Simulation summary

Within r2SCAN+U, FeAlIrO6 (P-31c) is found to have an electrons per atom (filled shells, Fe 3d) of 5.6, a band centre from the Fermi level (filled shells, Fe 3d) of -6.44 eV, an electrons per atom (filled shells, Al 3p) of 0.6, a band centre from the Fermi level (filled shells, Al 3p) of -5.11 eV, an electrons per atom (filled shells, Ir 5d) of 6.1 and a band centre from the Fermi level (filled shells, Ir 5d) of -5.12 eV. Fe3Sb4O6F6 (R3m) was studied in r2SCAN+U, where its electrons per atom (filled shells, O 2p) equals 5.1, its band centre from the valence band top (filled shells, O 2p) equals -5.07 eV, its electrons per atom (filled shells, F 2p) equals 5.7 and its band centre from the valence band top (filled shells, F 2p) equals -4.94 eV. AlCr3C2 (P63/mmc) was studied in r²SCAN, where its electrons per atom (filled shells, Cr 3d) equals 5.0, its band centre from the Fermi level (filled shells, Cr 3d) equals -2.68 eV, its electrons per atom (filled shells, Al 3p) equals 2.2, its band centre from the Fermi level (filled shells, Al 3p) equals -3.45 eV, its electrons per atom (filled shells, C 2p) equals 3.3 and its band centre from the Fermi level (filled shells, C 2p) equals -4.49 eV. V4Pd3CaO12 (R-3) was studied in r2SCAN+U, where its electrons per atom (filled shells, Pd 4d) equals 8.5, its band centre from the Fermi level (filled shells, Pd 4d) equals -2.08 eV, its electrons per atom (filled shells, V 3d) equals 2.9, its band centre from the Fermi level (filled shells, V 3d) equals -3.79 eV, its electrons per atom (filled shells, O 2p) equals 4.9 and its band centre from the Fermi level (filled shells, O 2p) equals -4.40 eV. Within r²SCAN, BaReO4 (I41/a) is found to have an electrons per atom (filled shells, Ba 5p) of 5.9, a band centre from the valence band top (filled shells, Ba 5p) of -12.95 eV, an electrons per atom (filled shells, Re 5d) of 4.1, a band centre from the valence band top (filled shells, Re 5d) of -6.72 eV, an electrons per atom (filled shells, O 2p) of 4.8 and a band centre from the valence band top (filled shells, O 2p) of -5.14 eV. Within r²SCAN, Fe3YSi2 (P63/mmc) is found to have an electrons per atom (filled shells, Y 4d) of 2.2, a band centre from the Fermi level (filled shells, Y 4d) of -2.35 eV, an electrons per atom (filled shells, Fe 3d) of 6.9, a band centre from the Fermi level (filled shells, Fe 3d) of -2.55 eV, an electrons per atom (filled shells, Si 3p) of 3.2 and a band centre from the Fermi level (filled shells, Si 3p) of -3.60 eV. Within r2SCAN+rVV10, C6H15ClN4O2 (P1) is found to have an electrons per atom (filled shells, C 2p) of 2.6, a band centre from the valence band top (filled shells, C 2p) of -4.94 eV, an electrons per atom (filled shells, H 1s) of 0.6, a band centre from the valence band top (filled shells, H 1s) of -5.88 eV, an electrons per atom (filled shells, O 2p) of 4.7 and a band centre from the valence band top (filled shells, O 2p) of -2.54 eV. Within r2SCAN+rVV10, C6H18O6OsP3S6 (C2/c) is found to have an electrons per atom (filled shells, P 3p) of 1.3, a band centre from the valence band top (filled shells, P 3p) of -6.77 eV, an electrons per atom (filled shells, O 2p) of 4.3, a band centre from the valence band top (filled shells, O 2p) of -6.05 eV, an electrons per atom (filled shells, S 3p) of 4.5 and a band centre from the valence band top (filled shells, S 3p) of -3.45 eV. Ag3PdBa3 (C2/m) was studied in r²SCAN, where its electrons per atom (filled shells, Ba 5p) equals 6.0, its band centre from the Fermi level (filled shells, Ba 5p) equals -14.24 eV, its electrons per atom (filled shells, Pd 4d) equals 9.7, its band centre from the Fermi level (filled shells, Pd 4d) equals -2.37 eV, its electrons per atom (filled shells, Ag 4d) equals 9.9 and its band centre from the Fermi level (filled shells, Ag 4d) equals -4.91 eV. Within r²SCAN, Ag5Se2F (Cm) is found to have an electrons per atom (filled shells, Ag 4d) of 9.8, a band centre from the Fermi level (filled shells, Ag 4d) of -3.98 eV, an electrons per atom (filled shells, Se 4p) of 4.8, a band centre from the Fermi level (filled shells, Se 4p) of -3.01 eV, an electrons per atom (filled shells, F 2p) of 5.7 and a band centre from the Fermi level (filled shells, F 2p) of -3.71 eV. PdNb2Ti (P4mm) was studied in r²SCAN, where its electrons per atom (filled shells, Ti 3d) equals 2.8, its band centre from the Fermi level (filled shells, Ti 3d) equals -1.56 eV, its electrons per atom (filled shells, Nb 4d) equals 4.3, its band centre from the Fermi level (filled shells, Nb 4d) equals -1.94 eV, its electrons per atom (filled shells, Pd 4d) equals 9.2 and its band centre from the Fermi level (filled shells, Pd 4d) equals -3.88 eV. Bi4ZnAg3Ba2 (P-4m2) was studied in r2SCAN+rVV10, where its electrons per atom (filled shells, Ba 5p) equals 6.0, its band centre from the Fermi level (filled shells, Ba 5p) equals -14.30 eV, its electrons per atom (filled shells, Ag 4d) equals 9.9, its band centre from the Fermi level (filled shells, Ag 4d) equals -5.08 eV, its electrons per atom (filled shells, Zn 3d) equals 10 and its band centre from the Fermi level (filled shells, Zn 3d) equals -7.76 eV. In2Pt9Fe (P4/mmm) was studied in r²SCAN, where its electrons per atom (filled shells, Fe 3d) equals 6.3, its band centre from the Fermi level (filled shells, Fe 3d) equals -4.22 eV, its electrons per atom (filled shells, Pt 5d) equals 9.0, its band centre from the Fermi level (filled shells, Pt 5d) equals -3.30 eV, its electrons per atom (filled shells, In 5s) equals 1.2 and its band centre from the Fermi level (filled shells, In 5s) equals -6.45 eV. Zn3PdSr3 (C2/m) was studied in r²SCAN, where its electrons per atom (filled shells, Pd 4d) equals 9.7, its band centre from the Fermi level (filled shells, Pd 4d) equals -3.00 eV, its electrons per atom (filled shells, Zn 3d) equals 10 and its band centre from the Fermi level (filled shells, Zn 3d) equals -7.34 eV. Within r²SCAN, Ru3TaSc2 (Cmmm) is found to have an electrons per atom (filled shells, Sc 3d) of 1.8, a band centre from the Fermi level (filled shells, Sc 3d) of -2.04 eV, an electrons per atom (filled shells, Ta 5d) of 3.7, a band centre from the Fermi level (filled shells, Ta 5d) of -2.93 eV, an electrons per atom (filled shells, Ru 4d) of 7.4 and a band centre from the Fermi level (filled shells, Ru 4d) of -2.24 eV. Within r²SCAN, YB2C (P42/mbc) is found to have an electrons per atom (filled shells, Y 4d) of 1.9, a band centre from the Fermi level (filled shells, Y 4d) of -3.82 eV, an electrons per atom (filled shells, B 2p) of 2.4, a band centre from the Fermi level (filled shells, B 2p) of -4.92 eV, an electrons per atom (filled shells, C 2p) of 3.3 and a band centre from the Fermi level (filled shells, C 2p) of -5.01 eV. Ni2InSbO6 (R3) was studied in r2SCAN+U, where its electrons per atom (filled shells, Sb 5s) equals 0.7, its band centre from the valence band top (filled shells, Sb 5s) equals -8.23 eV, its electrons per atom (filled shells, Sb 5p) equals 1.1, its band centre from the valence band top (filled shells, Sb 5p) equals -4.95 eV, its electrons per atom (filled shells, O 2p) equals 5.1 and its band centre from the valence band top (filled shells, O 2p) equals -2.90 eV. Within r²SCAN, Ag2AuBi (Cmcm) is found to have an electrons per atom (filled shells, Ag 4d) of 9.9, a band centre from the Fermi level (filled shells, Ag 4d) of -4.79 eV, an electrons per atom (filled shells, Au 5d) of 9.7, a band centre from the Fermi level (filled shells, Au 5d) of -4.51 eV, an electrons per atom (filled shells, Bi 6s) of 1.9 and a band centre from the Fermi level (filled shells, Bi 6s) of -11.09 eV. C22H24N2O18 (P-1) was studied in r2SCAN+rVV10, where its electrons per atom (filled shells, N 2p) equals 3.9 and its band centre from the valence band top (filled shells, N 2p) equals -6.57 eV. C6H4N2O5 (P212121) was studied in r2SCAN+rVV10, where its electrons per atom (filled shells, C 2p) equals 2.6, its band centre from the valence band top (filled shells, C 2p) equals -4.75 eV, its electrons per atom (filled shells, H 1s) equals 0.6, its band centre from the valence band top (filled shells, H 1s) equals -5.94 eV, its electrons per atom (filled shells, O 2p) equals 4.4 and its band centre from the valence band top (filled shells, O 2p) equals -3.66 eV. Within r²SCAN, In3Pt2RhMg3 (P-62m) is found to have an electrons per atom (filled shells, In 5p) of 2.5 and a band centre from the Fermi level (filled shells, In 5p) of -3.26 eV. In5Ca (Immm) was studied in r²SCAN, where its electrons per atom (filled shells, In 5s) equals 1.3, its band centre from the Fermi level (filled shells, In 5s) equals -5.02 eV, its electrons per atom (filled shells, In 5p) equals 2.0 and its band centre from the Fermi level (filled shells, In 5p) equals -3.08 eV. NpLi2N2 (P-3m1) was studied in r²SCAN, where its electrons per atom (filled shells, Np 6d) equals 1.8, its band centre from the valence band top (filled shells, Np 6d) equals -3.25 eV, its electrons per atom (filled shells, Np 5f) equals 3.9, its band centre from the valence band top (filled shells, Np 5f) equals -0.73 eV, its electrons per atom (filled shells, N 2p) equals 4.1 and its band centre from the valence band top (filled shells, N 2p) equals -2.78 eV. La2MgPd3Si4 (P-4m2) was studied in r²SCAN, where its electrons per atom (filled shells, La 5d) equals 2.3, its band centre from the Fermi level (filled shells, La 5d) equals -2.52 eV, its electrons per atom (filled shells, La 4f) equals 0.2, its band centre from the Fermi level (filled shells, La 4f) equals -1.80 eV, its electrons per atom (filled shells, Pd 4d) equals 9.2 and its band centre from the Fermi level (filled shells, Pd 4d) equals -3.92 eV. silver gallium telluride (AgGaTe2) (I-42d) was studied in r2SCAN+rVV10, where its electrons per atom (filled shells, Ag 4d) equals 9.9, its band centre from the valence band top (filled shells, Ag 4d) equals -4.00 eV, its electrons per atom (filled shells, Ga 4s) equals 1.2, its band centre from the valence band top (filled shells, Ga 4s) equals -7.35 eV, its electrons per atom (filled shells, Ga 4p) equals 1.9 and its electrons per atom (filled shells, Te 5s) equals 1.7. Within r2SCAN+rVV10, C13H18N4O2 (P-1) is found to have an electrons per atom (filled shells, N 2p) of 3.2 and a band centre from the valence band top (filled shells, N 2p) of -4.50 eV. Within r²SCAN, Co4Fe2Ge2C (I4/mmm) is found to have an electrons per atom (filled shells, Ge 4p) of 3.1, a band centre from the Fermi level (filled shells, Ge 4p) of -4.87 eV, an electrons per atom (filled shells, C 2p) of 3.5 and a band centre from the Fermi level (filled shells, C 2p) of -5.89 eV. Within r2SCAN+rVV10, C16H12O11U (P-1) is found to have an electrons per atom (filled shells, C 2p) of 2.6, a band centre from the valence band top (filled shells, C 2p) of -4.43 eV, an electrons per atom (filled shells, O 2p) of 4.6 and a band centre from the valence band top (filled shells, O 2p) of -3.34 eV. Y8SnGe3Te4 (R-3m) was studied in r2SCAN+rVV10, where its electrons per atom (filled shells, Y 4d) equals 2.0, its band centre from the Fermi level (filled shells, Y 4d) equals -2.36 eV, its electrons per atom (filled shells, Sn 5s) equals 1.3, its band centre from the Fermi level (filled shells, Sn 5s) equals -6.98 eV, its electrons per atom (filled shells, Sn 5p) equals 3.2 and its band centre from the Fermi level (filled shells, Sn 5p) equals -1.28 eV. HfTeSe (P21/m) was studied in r2SCAN+rVV10, where its electrons per atom (filled shells, Hf 5d) equals 2.7, its electrons per atom (filled shells, Te 5s) equals 1.8, its band centre from the Fermi level (filled shells, Te 5s) equals -11.21 eV, its electrons per atom (filled shells, Te 5p) equals 4.4, its band centre from the Fermi level (filled shells, Te 5p) equals -2.69 eV and its electrons per atom (filled shells, Se 4p) equals 4.5. Cs(C2HO4)(C2H2O4)·2H2O (P-1) was studied in r2SCAN+rVV10, where its electrons per atom (filled shells, Cs 5p) equals 6.0, its band centre from the valence band top (filled shells, Cs 5p) equals -5.36 eV, its electrons per atom (filled shells, H 1s) equals 0.4, its band centre from the valence band top (filled shells, H 1s) equals -7.45 eV, its electrons per atom (filled shells, C 2p) equals 1.9 and its band centre from the valence band top (filled shells, C 2p) equals -6.36 eV. Within r²SCAN, Ga4RhCoSc2 (Amm2) is found to have an electrons per atom (filled shells, Ga 4s) of 1.1, a band centre from the Fermi level (filled shells, Ga 4s) of -6.84 eV, an electrons per atom (filled shells, Ga 4p) of 2.3 and a band centre from the Fermi level (filled shells, Ga 4p) of -3.18 eV.